DFT results

compound & space group & system & measured & method & remark & result \\
\hline
3C-silicon carbide & F$\bar{4}$3m & - & formation enthalpy = -65.3 kJ/mol (cubic, beta, 298.15 K) & SevenNet-0+D3(BJ) (machine-learned potential) & - & formation energy -0.33 eV/atom \\
rhombohedral FePSe$_3$ & R$\bar{3}$ & at p = 3 GPa & - & DFT-LDA & doubtful & density of states within about 0.2 eV of the Fermi level 0.575 states/eV per atom \\
orthorhombic In$_3$Ga$_2$P$_4$As & Imm2 & - & - & DFT (PBE) & doubtful: it includes the strain energy of another functional's geometry & formation energy -0.26 eV/atom \\
EuZn2Ge2 & P4/nmm & - & - & DFT (PBE) & - & largest spin moment on one atom 6.556 μB \\
monoclinic HfV$_3$O$_8$ & C2/m & - & - & PET-OMat-S (machine-learned potential) & - & bulk modulus 219 GPa \\
rock salt tantalum carbide & Fm$\bar{3}$m & at p = 3 GPa & - & revTPSS & - & theoretical band gap 0.00 eV \\
Na3As-type potassium arsenide & - & - & - & DFT-LDA & - & shear modulus (Hill average) 8.17 GPa; Young's modulus (Hill average) 21.03 GPa; elastic constant C11 30.37 GPa; elastic constant C12 14.92 GPa; elastic constant C13 5.18 GPa \\
tetragonal NdFeCoGe$_2$ & I$\bar{4}$m2 & - & - & DFT (PBEsol) & - & volume 16.0 Å³/atom \\
tetragonal Re$_6$CdGeC$_2$ & P4/mmm & - & - & PET-OMat-S (machine-learned potential) & without LO-TO splitting & highest zone-center phonon frequency 815 cm-1 \\
hexagonal ordered W$_{0.375}$Mo$_{0.625}$N & P$\bar{6}$m2 & under biaxial strain of -2.25% in the (0001) plane & - & DFT-LDA & - & theoretical band gap 0.00 eV \\
TaWO4 & Cmmm & -1% biaxial strain in the (001) plane & - & DFT (PBE) & - & density of states within about 0.2 eV of the Fermi level 0.463 states/eV per atom; energy relative to the unstrained cell 4.013 meV/atom; mean in-plane stress, positive in tension -5.330 GPa \\
tetragonal Fe$_4$Mn & I4/mmm & - & - & PET-OMat-S (machine-learned potential) & - & volume 11.3 Å³/atom \\
HfSn3Se8 & Pmmm & - & - & SevenNet-l3i5 (machine-learned potential) & doubtful: it relaxed to a cell whose proportions differ from the given one's by over 8% & bulk modulus 46 GPa \\
HfZr2GeO8 & P2/m & - & - & RPBE & doubtful: it includes the strain energy of another functional's geometry & formation energy -2.67 eV/atom \\
A15 Nb$_3$Os & Pm$\bar{3}$n & - & - & DFT-LDA & - & density of states within about 0.2 eV of the Fermi level 0.679 states/eV per atom \\
AgPb2 & P6/mmm & - & - & PET-OMAD-S (machine-learned potential) & - & formation energy 0.28 eV/atom \\
cubic CoPt & Pm$\bar{3}$m & - & CoPt (P4/mmm): density = 15.5 g/cm³ & DFT (PBEsol) & - & density 16.15 g/cm³; mean distance to the nearest neighbour 2.570 Å; lattice constant a 2.967 Å; mean distance from the Pt site to its 8 nearest neighbours 2.570 Å \\
cubic CuAl$_3$ & Pm$\bar{3}$m & - & - & DFT (PBEsol) & - & volume 14.6 Å³/atom \\
monoclinic yttrium niobate & P2/c & initialized in the P2/c phase & YNbO4 (C2/c): band gap = 4.1 eV & HSE06@PBE & - & theoretical band gap 5.39 eV \\
tetragonal HfTaC$_2$ & P$\bar{4}$m2 & under biaxial strain of +1% in the (100) plane & - & DFT (PBEsol) & - & volume 14.8 Å³/atom \\
rhombohedral ordered NiGe$_{0.25}$Si$_{0.75}$ & R3 & under biaxial strain of -2.25% in the (10$\bar{1}$0) plane & - & DFT (PBE) & - & lattice constant c 7.835 Å; density 6.912 g/cm³; mean distance to the nearest neighbour 2.370 Å; shortest distance from Ni to its first shell of neighbours 2.341 Å; longest distance from Ni to its first shell of neighbours 2.937 Å; strain normal to the (10-10) plane 2.771 % \\
monoclinic ordered PtGe$_{0.5}$Si$_{0.5}$ & Cm & - & - & DFT (r2SCAN) & doubtful: it includes the strain energy of another functional's geometry & formation energy -0.56 eV/atom \\
orthorhombic gallium nitride & Fmm2 & - & GaN (P63mc): band gap = 3.4 eV (bulk) & HSE06@PBE & - & theoretical smallest direct gap 2.876 eV \\
Se & P3121 & -1% uniaxial strain along [11-20] & - & DFT-LDA & - & energy relative to the unstrained cell 0.299 meV/atom; uniaxial stress, positive in tension -0.353 GPa \\